Calculated properties

Crystal, Method, Acceptor level [eV]
"BAs, doped with 10^18.76 cm⁻³ Be, grown at 900 °C with anion share 0.5", HSE06 (33% exact exchange in cubic BN) with charge corrections, 0.0488
"GaP with 8% AlP, doped with 10^18.25 cm⁻³ Be, grown at 850 °C with anion share 0.5", HSE (33% exact exchange) with charged-cell correction, 0.0440
"GeSi:Ga (43% Si, N_Ga = 10^19.62 cm⁻³, T_growth = 500 °C)", "HSE (25% exact exchange in Si, 33% in Ge)", 0.0277
"SnSe, doped with 10^20 cm⁻³ Na and 10^19.4 cm⁻³ Pb, grown at 700 °C with anion share 1", HSE (33% exact exchange), 0.00300